Simulation summary

When Y2Sc3Al2InN8 [#25] is calculated with PBE, the hole eff. mass (directional harmonic avg.) is 0.436 m₀.